## TaSi₂C₃ [Cmc2₁, no. 36], (110) surface, film 14.8 angstroms in thickness
r²SCAN+rVV10 results
E_vac − EF: 3.54 eV